Computed values

formula & method & remark & calculated first layer's gap [eV] \\
\hline
In$_{0.125}$Al$_{0.6875}$Ga$_{0.1875}$N/GaN heterostructure on a (10−10) ZnO substrate & HSE06 + SOC & the electron barrier from the first layer into the second missed its lab check & 3.706 \\